Calculated properties

We ran r2SCAN+U on Ba₃Cr₂SbO₉ (Ama2, No. 40) and found that its average Ba Bader charge is 1.60 e, its average Cr Bader charge is 1.94 e, its average Sb Bader charge is 3.07 e and its average O Bader charge is -1.31 e.
When KCdCo2Cl8 (P-1) is calculated with r2SCAN+U+rVV10, the average K Bader charge is 0.90 e, the average Cd Bader charge is 1.25 e, the average Co Bader charge is 1.29 e and the average Cl Bader charge is -0.59 e.